Simulation summary

| crystal | case | method | remark | result |
|---|---|---|---|---|
| bare Mo(110) | reaction C3H9Si* → CH3* + C2H6Si* at a full inhibitor layer of (diethylamino)trimethylsilane (bound by SiMe3(NEt2) → C4H10N* + SiC3H9*; 1.3 per nm²), 1.54 nm² cell | transition-state theory on rev-vdW-DF2//r2SCAN+rVV10 | r2SCAN+rVV10 missed its lab check on layers' densities and losses; the products may lie far above their lowest places; with estimated vibrations | decadic logarithm of the reverse reaction rate constant, k in s⁻¹, at 250 °C 9.1 |
| bare Cu(111) surface | bis(ethylcyclopentadienyl)ruthenium adsorbed on a full inhibitor layer of butyl(dimethylamino)dimethylsilane (bound by SiMe2(nBu)(NMe2) → SiC8H20N* + ½ H2; 1.3 per nm²), less one molecule per cell,, supercell area of 1.48 nm² | rev-vdW-DF2//r2SCAN+rVV10 | not checked against measurements | molecular adsorption energy (negative if bound) -0.95 eV |
| Cu2O(100) with 5.6 bridging OH per nm² (a model of copper's native oxide), carrying the product of O-H* + MoOCl4 → O-MoOCl3* + HCl | reaction MoOCl3* + H2 → MoHCl3(OH)*, A = 1.43 nm², P = 10 Pa | transition-state theory on rev-vdW-DF2//r2SCAN+rVV10 | not checked against measurements; the precursor's own reaction is doubtful; with estimated vibrations | common logarithm of the forward reaction rate coefficient (per second, from the adsorbed state) at 250 °C -4.9 |
| bare tetragonal W2N(001), of the β-Mo2N type | reaction MoO2Cl2 → MoO2Cl* + Cl* at a full inhibitor layer of (dimethylamino)trimethylsilane (bound by SiMe3(NMe2) → SiC5H14N* + ½ H2; 2.0 per nm²), less one molecule per cell,, 1.46 nm² cell | r2SCAN+rVV10 | its electronic state is in doubt; the slab has a lower form | Bader partial charge on the reacting W atom in the transition-state structure 0.92 e; Bader partial charge on the reacting Mo atom in the transition-state structure 1.59 e; Bader partial charge on the reacting Cl atom in the transition-state structure -0.63 e |
| OH-terminated amorphous SiO2 (4.1 OH nm⁻²) | reaction CoCp(CO)2 → Co(C5H5)(CO)* + CO (CoCp(CO)2 = dicarbonyl(cyclopentadienyl)cobalt) at a full inhibitor layer of (dimethylamino)trimethylsilane (bound by SiMe3(NMe2) + H* → SiC3H9* + C2H7N; 2.8 per nm²), less one molecule per cell,, A = 1.45 nm², P = 10 Pa | transition-state theory on rev-vdW-DF2//r2SCAN+rVV10 | not checked against measurements; no saddle was found; one patch of a glass that a learned potential made; the products lie above the transition state; the slab has a lower form; with estimated vibrations | log10(net TOF / s⁻¹) at 150 °C, without competing reactions -19.4; log10(net TOF / s⁻¹) at 250 °C, without competing reactions -15.7; log10(net TOF / s⁻¹) at 350 °C, without competing reactions -13.1 |
| hydroxyl-covered wurtzite ZnO(0001) (bridging OH coverage 5.6 nm⁻²) | reaction [C6H6N]* + MoO2Cl2 → Cl* + [C6H6N]MoO2Cl at a full inhibitor layer of aniline (bound by aniline + OH* → C6H6N* + H2O; 4.9 per nm²), supercell area of 1.44 nm² | HSE06-D3(BJ)//r2SCAN+rVV10 | not checked against measurements; other bonds change too; the polar slab has an unscreened field | reaction energy from the separated reactants to the separated products -0.67 eV |
| bare W(110) surface | reaction WF6 → WF5* + F* at a full inhibitor layer of aniline (bound by aniline → C6H6N* + ½ H2; 2.7 per nm²), A = 1.48 nm², P = 10 Pa | transition-state theory on optB88-vdW//r2SCAN+rVV10 | not checked against measurements; from a constrained structure, not a true saddle; the adsorbed precursor is ionized, so this holds only at about one per cell; the inhibitors move aside, over an unknown barrier; the top may be a constrained point on the way into the layer; with estimated vibrations | common logarithm of the forward reaction rate coefficient (per second, from the adsorbed state) at 400 °C 8.2 |
| product state of O-H* + Ru(C6H6)(chd) → O-Ru(C6H6)(chd·H)* on a-TiO2 at 4.1 OH nm⁻² | H2 adsorbed, A = 1.46 nm², P = 10 Pa | transition-state theory on r2SCAN+rVV10 | not checked against measurements; one patch of a glass that a learned potential made | base-10 logarithm of the equilibrium fractional coverage of the intact adsorbate at 250 °C, without reactions -7.7 |
| bare TiN(100) | reaction C5H9O2* → C4H9* + CO2 at a full inhibitor layer of pivalic acid (bound by tBuCOOH → C5H9O2* + ½ H2; 3.9 per nm²), 1.78 nm² cell | transition-state theory on r2SCAN+rVV10 | this method missed its lab check on layers' densities and losses; faster ways of decomposing weren't searched; from a constrained structure, not a true saddle; its electronic state is in doubt; the loss may only thin the layer; the path was followed in a higher electronic state; the saddle may be that of another motion; with estimated vibrations | log10(net TOF / s⁻¹) at 150 °C, without competing reactions -26.0; log10(net TOF / s⁻¹) at 250 °C, without competing reactions -18.5; log10(net TOF / s⁻¹) at 350 °C, without competing reactions -13.4; log10(net TOF / s⁻¹) at 450 °C, without competing reactions -9.7 |
| OH-terminated amorphous Al2O3 (7.2 OH nm⁻²) | reaction MoCl5 → MoCl4* + Cl* at a full inhibitor layer of phenylphosphonic acid (bound by PhPO3H2 + OH* → PC6H6O3* + H2O; 3.6 per nm²), supercell area of 1.11 nm² | optB88-vdW//r2SCAN+rVV10 | not checked against measurements; one patch of a glass that a learned potential made; the slab has a lower form | energy of the adsorbed products relative to the separated reactants 0.82 eV |
| 2×1 reconstruction of Si(100) with one OH and one H coadsorbed on each dimer and OH at the same end of every dimer in a row | tricarbonyl(trimethylenemethane)ruthenium adsorbed, supercell area of 1.18 nm² | r2SCAN+rVV10 | - | closest O···H contact, O of the molecule to H of the surface 2.20 angstrom |
| bare Ru(0001) surface | reaction Ru(EtCp)2 → C14H17Ru* + H* (by C-H scission; Ru(EtCp)2 = bis(ethylcyclopentadienyl)ruthenium) at a full inhibitor layer of phenol (bound by phenol → C6H5O* + ½ H2; 2.5 per nm²), less one molecule per cell,, A = 1.57 nm², P = 10 Pa | transition-state theory on r2SCAN+rVV10 | not checked against measurements; an unconfirmed saddle; with estimated vibrations | activation energy for reaction out of the adsorbed state from the Arrhenius equation at 250 °C 0.51 eV; base-10 logarithm of the Arrhenius A factor for reaction from the adsorbed precursor state in s⁻¹ at 250 °C 12.8; common logarithm of the forward reaction rate coefficient (per second, from the adsorbed state) at 250 °C 7.9; decadic logarithm of the reverse reaction rate constant, k in s⁻¹, at 250 °C -1.2; base-10 logarithm of the reactive sticking coefficient, 250 °C -0.8 |
| amorphous MoO3 with 4.1 OH per nm² (a model of molybdenum's native oxide) | reaction O-H* + Mo(PhEt)2 → O-Mo(PhEt)(PhEt·H)* (Mo(PhEt)2 = bis(ethylbenzene)molybdenum), 1.46 nm² cell | r2SCAN+rVV10 | not checked against measurements; one patch of a glass that a learned potential made; other bonds change too | energy of the adsorbed products relative to the separated reactants -1.65 eV |
| Si0.5Ge0.5(100)-(2×1), with one H on each dimer atom | reaction Si-H* + SiH3Cl → Si-SiH3* + HCl, 1.22 nm² cell, gas at 10 Pa | transition-state theory on rev-vdW-DF2//r2SCAN+rVV10 | this method missed its lab check on sticking probabilities; one random arrangement of the alloy; with estimated vibrations | common logarithm of the forward reaction rate coefficient (per second, from the adsorbed state) at 250 °C -3.1 |
| hydroxylated m-ZrO2(-111) surface (4.5 bridging OH/nm²) | bis(acetylacetonato)dicarbonylruthenium adsorbed, A = 1.33 nm², P = 10 Pa | transition-state theory on ωB97M-V//r2SCAN+rVV10 | not checked against measurements; crowded by its periodic images; includes a rearrangement of the surface; the adsorbed molecule has a nearly broken bond | base-10 logarithm of the equilibrium fractional coverage of the intact adsorbate at 250 °C, without reactions 0.0 |
| bare C54-TiSi2(001) | reaction [C6H6N]* + MoCl5 → Cl* + [C6H6N]MoCl4 at a full inhibitor layer of aniline (bound by aniline → C6H6N* + H*; 4.5 per nm²), 1.57 nm² cell, gas at 10 Pa | transition-state theory on r2SCAN+rVV10 | not checked against measurements; from a constrained structure, not a true saddle; the slab has a lower form; with estimated vibrations | base-10 logarithm of the reactive sticking coefficient, 400 °C -12.8 |